First-principles data

bulk solid AlF$_{3}$ in R-3c, etch reaction AlF3(s) + 3 Hacac(g) → Al(acac)3(g) + 3 HF(g) by rev-vdW-DF2//r2SCAN+rVV10 (remark: only r2SCAN+rVV10 has a lab check's verdict) => energy of the overall reaction per atom removed 1.93 eV
fluorinated wurtzite ZnO(10-10), with 11.9 F per nm², reaction Zn* + 2 F* + 2 CH4(g) → Zn vacancy + Zn(CH3)2(g) + 2 HF(g) at a top Zn atom (originally bonded to 4 F and 1 O), 1.34 nm² cell by ωB97M-V//r2SCAN+rVV10 (remark: r2SCAN+rVV10 missed its lab check on which materials etch; the surface is metastable, as it has a lower form) => energy of the overall reaction per atom removed 4.38 eV
bulk solid In$_{2}$O$_{3}$ in Ia-3, etch reaction 1/2 In2O3(s) + 3 HCl(g) + CO(g) → InCl3(CO)(g) + 1.5 H2O(g) by ωB97M-V//r2SCAN+rVV10 (remark: only r2SCAN+rVV10 has a lab check's verdict; the last uptake includes an O atom's return to its site) => energy of the overall reaction per atom removed -0.49 eV
HfO$_{2}$($\bar{1}$11) (monoclinic, chlorinated surface, 9.2 Cl/nm²), reaction Hf* + 4 Cl* + 2 Hdmae(g) → Hf vacancy + HfCl2(dmae)2(g) + 2 HCl(g) (dmae = 2-dimethylaminoethoxide) at a top Hf atom (originally bonded to 4 O and 3 Cl), 1.31 nm² cell by HSE06-D3(BJ)//r2SCAN+rVV10 (remark: r2SCAN+rVV10 missed its lab check on which materials etch; includes the strain of a crowded layer; may include a rearrangement of the surface) => energy of the overall reaction per atom removed 1.25 eV
bulk solid MnCl$_{2}$ in R-3m, etch reaction MnCl2(s) + CO(g) → MnCl2(CO)(g) by HSE06-D3(BJ)//r2SCAN+rVV10 (remark: only r2SCAN+rVV10 has a lab check's verdict) => energy of the overall reaction per atom removed 2.07 eV
(100) surface of β-ZrF$_{4}$ with one ZrF$_{4}$ unit added, reaction Zr* + 4 F* + 2 PMe3(g) → ZrF4(PMe3)2(g) at the added Zr atom (originally bonded to 6 F), 1.54 nm² cell by ωB97M-V//r2SCAN+rVV10 (remark: not checked against measurements) => energy of the overall reaction per atom removed 0.47 eV
(10$\bar{1}$4) facet of CoCl$_{2}$, reaction Co* + 2 Cl* + HI(g) → Co vacancy + CoClI(g) + HCl(g) at a top Co atom (originally bonded to 5 Cl), 1.49 nm² cell by HSE06-D3(BJ)//r2SCAN+rVV10 (remark: r2SCAN+rVV10 missed its lab check on which materials etch) => energy of the overall reaction per atom removed 2.83 eV
bulk YF3 in Pnma, etch reaction YF3(s) + HI(g) → YF2I(g) + HF(g) by ωB97M-V//r2SCAN+rVV10 (remark: only r2SCAN+rVV10 has a lab check's verdict) => energy of the overall reaction per atom removed 4.83 eV
bulk Y2O3 in Ia-3, etch reaction 1/2 Y2O3(s) + 3 HCl(g) + TMEDA(g) → YCl3(TMEDA)(g) + 1.5 H2O(g) (TMEDA = tetramethylethylenediamine) by HSE06-D3(BJ)//r2SCAN+rVV10 (remark: only r2SCAN+rVV10 has a lab check's verdict) => energy of the overall reaction per atom removed -1.22 eV
fluorinated α-Al2O3(0001), with 10.2 F per nm², reaction Al* + 3 F* + 3 SiBr4(g) → Al vacancy + AlBr3(g) + 3 SiFBr3(g) at a top Al atom (originally bonded to 3 F and 3 O), in a rebuilt form of the surface, 1.37 nm² cell by RPBE//r2SCAN+rVV10 (remark: r2SCAN+rVV10 missed its lab check on which materials etch; the starting site has a lower form; the surface has many rebuilt forms, and lower ones may exist) => energy of the overall reaction per atom removed 2.07 eV
β-ZrF$_{4}$ (100) surface, reaction Zr* + 4 F* + Si(CH3)3(OCH3)(g) → Zr vacancy + ZrF3(OCH3)(g) + SiF(CH3)3(g) at a top Zr atom (originally bonded to 6 F), 1.54 nm² cell by r2SCAN+rVV10 (remark: this method missed its lab check on which materials etch) => energy of the overall reaction per atom removed 3.28 eV
bulk solid NiCl$_{2}$ in R-3m, etch reaction NiCl2(s) + 2 pyridine(g) → NiCl2(py)2(g) (py = pyridine) by r2SCAN+rVV10 (remark: a structure isn't fully relaxed; another spin state is close in energy) => energy of the overall reaction per atom removed -0.11 eV
fluorinated β-Ga$_{2}$O$_{3}$(010), θ(F) = 11.6 nm⁻², reaction Ga* + 3 F* + 2 Si(CH3)3(OCH3)(g) → Ga vacancy + GaF(OCH3)2(g) + 2 SiF(CH3)3(g) at a top Ga atom (originally bonded to 3 F and 2 O), 1.37 nm² cell by ωB97M-V//r2SCAN+rVV10 (remark: r2SCAN+rVV10 missed its lab check on which materials etch; the surface is metastable, as it has a lower form) => energy of the overall reaction per atom removed 4.34 eV
HfF$_{4}$(100) with a single extra HfF$_{4}$ formula unit, reaction Hf* + 4 F* + Zn(C2H5)2(g) → HfF3(C2H5)(g) + ZnF(C2H5)(g) at the added Hf atom (originally bonded to 6 F), 1.52 nm² cell by r2SCAN+rVV10 (remark: this method missed its lab check on which materials etch) => energy of the overall reaction per atom removed 3.15 eV
bulk solid LaF$_{3}$ in P-3c1, etch reaction LaF3(s) + 2 H(Me2amd)(g) → LaF(Me2amd)2(g) + 2 HF(g) (Me2amd = N,N'-dimethylacetamidinate) by rev-vdW-DF2//r2SCAN+rVV10 (remark: only r2SCAN+rVV10 has a lab check's verdict) => energy of the overall reaction per atom removed 4.97 eV
bulk solid SnF$_{4}$ in I4/mmm, etch reaction SnF4(s) + 2 HNMe2(g) → SnF2(NMe2)2(g) + 2 HF(g) by rev-vdW-DF2//r2SCAN+rVV10 (remark: only r2SCAN+rVV10 has a lab check's verdict) => energy of the overall reaction per atom removed 2.17 eV
CuCl2(001), reaction Cu* + 2 Cl* + 2 CO(g) → Cu vacancy + CuCl2(CO)2(g) at a top Cu atom (originally bonded to 4 Cl), 1.67 nm² cell by RPBE//r2SCAN+rVV10 (remark: not checked against measurements; a lower magnetic state may exist; its electronic state is in doubt) => energy of the overall reaction per atom removed 0.65 eV
Ir(111) with an adatom, reaction Ir* + 3 HCOOH(g) → Ir(HCOO)3(g) + 1.5 H2(g) at the added Ir atom (originally bonded to 3 Ir), 1.59 nm² cell by r2SCAN+rVV10 (remark: not checked against measurements) => energy of the overall reaction per atom removed 0.89 eV
fivefold site on the (100) surface of ScF$_{3}$, reaction Sc* + 3 F* + 2 Hacac(g) → Sc vacancy + ScF(acac)2(g) + 2 HF(g) at a top Sc atom (originally bonded to 5 F), 1.62 nm² cell by RPBE//r2SCAN+rVV10 (remark: r2SCAN+rVV10 missed its lab check on which materials etch; the vacancy's form may be peculiar to r2SCAN+rVV10) => energy of the overall reaction per atom removed 3.98 eV
(110) facet of ZnF$_{2}$, reaction Zn* + 2 F* + 2 SiCl4(g) → Zn vacancy + ZnCl2(g) + 2 SiFCl3(g) at a top Zn atom (originally bonded to 5 F), 1.65 nm² cell by HSE06-D3(BJ)//r2SCAN+rVV10 (remark: r2SCAN+rVV10 missed its lab check on which materials etch) => energy of the overall reaction per atom removed 1.27 eV
bulk solid LaCl$_{3}$ in P63/m, etch reaction LaCl3(s) + 2 Hacac(g) → LaCl(acac)2(g) + 2 HCl(g) by rev-vdW-DF2//r2SCAN+rVV10 (remark: only r2SCAN+rVV10 has a lab check's verdict) => energy of the overall reaction per atom removed 2.36 eV
amorphous AlOF, reaction Al* + 3 F* + 2 SiI4(g) → Al vacancy + AlFI2(g) + 2 SiFI3(g) at a top Al atom (originally bonded to 4 F and 2 O), in a rebuilt form of the surface, 1.39 nm² cell by HSE06-D3(BJ)//r2SCAN+rVV10 (remark: r2SCAN+rVV10 missed its lab check on which materials etch; one site of one small amorphous model) => energy of the overall reaction per atom removed 4.94 eV
MgCl2(10-14), reaction Mg* + 2 Cl* + 2 H(Me2amd)(g) → Mg vacancy + Mg(Me2amd)2(g) + 2 HCl(g) (Me2amd = N,N'-dimethylacetamidinate) at a top Mg atom (originally bonded to 5 Cl), 1.56 nm² cell by RPBE//r2SCAN+rVV10 (remark: r2SCAN+rVV10 missed its lab check on which materials etch) => energy of the overall reaction per atom removed 2.77 eV
Cu(111) with an adatom, reaction Cu* + 2 HCl(g) + 2 NH3(g) → CuCl2(NH3)2(g) + H2(g) at the added Cu atom (originally bonded to 3 Cu), 1.37 nm² cell by r2SCAN+rVV10 (remark: not checked against measurements) => energy of the overall reaction per atom removed -1.86 eV
surface-fluorinated monoclinic ZrO$_{2}$($\bar{1}$11) (F coverage: 18.0 atoms/nm²), reaction Zr* + 4 F* + 2 CO(g) → Zr vacancy + ZrF4(CO)2(g) at a top Zr atom (originally bonded to already come out onto the surface, 6.4 Å from its site, and has 6 F), in a rebuilt form of the surface, 1.33 nm² cell by rev-vdW-DF2//r2SCAN+rVV10 (remark: not checked against measurements; the surface has many rebuilt forms, and lower ones may exist; the surface is metastable, as it has a lower form) => energy of the overall reaction per atom removed 1.53 eV
amorphous HfOF$_{2}$, reaction Hf* + 4 F* + HCl(g) → Hf vacancy + HfF3Cl(g) + HF(g) at a top Hf atom (originally bonded to 6 F), 1.39 nm² cell by HSE06-D3(BJ)//r2SCAN+rVV10 (remark: r2SCAN+rVV10 missed its lab check on which materials etch; one site of one small amorphous model) => energy of the overall reaction per atom removed 2.67 eV
bulk GaF3 in R-3c, etch reaction GaF3(s) + 2 HCl(g) → GaFCl2(g) + 2 HF(g) by RPBE//r2SCAN+rVV10 (remark: only r2SCAN+rVV10 has a lab check's verdict) => energy of the overall reaction per atom removed 0.38 eV
(100) facet of AgCl, reaction Ag* + Cl* + CH4(g) → Ag vacancy + Ag(CH3)(g) + HCl(g) at a top Ag atom (originally bonded to 4 Cl), 1.81 nm² cell by ωB97M-V//r2SCAN+rVV10 (remark: r2SCAN+rVV10 missed its lab check on which materials etch; the whole slab distorted, so it may not be the real surface) => energy of the overall reaction per atom removed 4.79 eV
(01$\bar{1}$2) facet of InF$_{3}$, reaction In* + 3 F* + 2 Hhfac(g) → In vacancy + InF(hfac)2(g) + 2 HF(g) at a top In atom (originally bonded to 6 F), 1.17 nm² cell by r2SCAN+rVV10 (remark: this method missed its lab check on which materials etch) => energy of the overall reaction per atom removed 3.72 eV